First-principles data

Calculations on the neutral point defect Vac_Sn in rocksalt SnAs (Fm-3m) (32-atom supercell, As-rich conditions) with PET-OMat-S (machine-learned potential) yield a formation energy of 1.13 eV.

Calculations on a neutral Al vacancy (site 3 of 3) in GaAl3As4 (P1) (32-atom cell, from the pure elements) with PET-OMAD-S (machine-learned potential) yield a formation energy of 3.70 eV.

With rev-vdW-DF2, we obtain for a neutral Zr-on-Al antisite in Zr2AlC MAX phase (P63/mmc) (32-atom cell, from the pure elements) (remark: doubtful: it includes the strain energy of another functional's geometry) a formation energy of 1.00 eV.

With SevenNet-0 (machine-learned potential), we obtain for the neutral point defect Vac_P in Si2P2S (Cmc21) (supercell size: 30 atoms, reference: pure elements) a formation energy of 1.54 eV.

Calculations on a neutral Te vacancy in Sc6GaTe2 (P-62m) (27-atom cell, from the pure elements) with PET-OMat-S (machine-learned potential) yield a formation energy of 3.92 eV.

With SevenNet-l3i5 (machine-learned potential), we obtain for the neutral point defect Vac_In in Na3AgIn2 (Fd-3m) (supercell size: 24 atoms, reference: pure elements) a formation energy of 0.72 eV.

Calculations on a neutral Ti vacancy in TiTaSi4 (Amm2) (30-atom cell, from the pure elements) with r2SCAN meta-GGA (remark: doubtful: it includes the strain energy of another functional's geometry) yield a formation energy of 1.89 eV.

With rev-vdW-DF2, we obtain for the neutral point defect Se_S (site 9 of 9) in ordered HfS1.8Se0.2 (P3m1) (supercell size: 45 atoms, reference: pure elements) a formation energy of 0.60 eV.